Calculated properties

crystal & space group & method & remark & result \\
\hline
Hf4Al3 & P6/mmm & r2SCAN meta-GGA & metallic, and in good metals electrons carry most of the heat & Wiedemann–Franz electronic thermal conductivity at 300 K 35 W m-1 K-1; Pugh's ratio B/G 1.24; longitudinal sound velocity v$_{L}$ 5.07 km s⁻¹; transverse elastic wave velocity v$_{t}$ 3.15 km s⁻¹; average elastic wave velocity v$_{m}$ 3.48 km s⁻¹; θ$_{D}$ 388 K; κ$_{min}$ 0.89 W m-1 K-1 \\
Sr$_{2}$Pt$_{3}$In$_{4}$ & #189 & r2SCAN meta-GGA & - & total DOS at the Fermi energy calculated with SOC 0.42 per eV per atom \\
Ce$_{2}$Sc$_{2}$Si$_{2}$C & #139 & r2SCAN meta-GGA & - & Ce 5d orbital occupancy per atom 2.0; Ce 4f orbital occupancy per atom 1.2; mean energy of the filled cerium 4f states measured from the Fermi level -0.26 eV; Sc 3d orbital occupancy per atom 1.7; Si 3p orbital occupancy per atom 3.2; mean energy of the filled silicon 3p states measured from the Fermi level -1.72 eV \\
Rb8Zr6GeBr20 & Fm-3m & r²SCAN+rVV10 & - & Rb 4p orbital occupancy per atom 6.0; VBM-referenced center of mass of the occupied Rb 4p partial DOS -12.56 eV; Zr 4d orbital occupancy per atom 2.8; VBM-referenced center of mass of the occupied Zr 4d partial DOS -3.67 eV; Ge 4s orbital occupancy per atom 1.2; VBM-referenced center of mass of the occupied Ge 4s partial DOS -10.26 eV \\
CsB$_{7}$O$_{10}$(OH)$_{2}$ & #15 & r2SCAN meta-GGA & - & energy above the hull (EAH) 0.0 meV atom⁻¹; cohesive energy (E$_{coh}$) 6.15 eV/atom; calculated density 2.58 g/cm^3 \\
ZrZn2Sn & P4/mmm & r2SCAN meta-GGA & - & Fermi-level density of states 0.26 per eV per atom \\
InZrSe$_{2}$ & #164 & r²SCAN+rVV10 & - & Fermi-level density of states 0.37 per eV per atom \\
Rb$_{2}$HgBr & #63 & r²SCAN+rVV10 & - & average Bader volume of Rb 33.1 Å3; average Bader volume of Hg 49.3 Å3; average Bader volume of Br 51.2 Å3 \\
CaLaNi$_{4}$Ge$_{4}$ & #123 & r2SCAN meta-GGA & - & L* value 70; a* value 1; color parameter b* -1; chroma (C*$_{ab}$) 1 \\
Hf$_{2}$Ir$_{3}$In$_{2}$ & #166 & r2SCAN meta-GGA & metallic, and in good metals electrons carry most of the heat & Pugh's ratio B/G 2.71; longitudinal sound velocity v$_{L}$ 4.15 km s⁻¹; transverse elastic wave velocity v$_{t}$ 2.07 km s⁻¹; average elastic wave velocity v$_{m}$ 2.32 km s⁻¹; θ$_{D}$ 259 K; κ$_{min}$ 0.65 W m-1 K-1 \\
VNi7 & Fm-3m & r2SCAN meta-GGA & - & V/N 10.7 Å³ per atom \\
ZrIrGa$_{4}$ & #63 & r2SCAN meta-GGA & - & V/N 16.9 Å³ per atom \\